Task: estimate the r²SCAN+rVV10 result for rock-salt SrS (Fm-3m, no. 225).
Answer: total magnetic moment per atom 0.00 Bohr magnetons per atom

Q: What does r2SCAN give for VAuO4 (P4/n, no. 85)?
A: The total magnetic moment per atom is 0.00 Bohr magnetons per atom.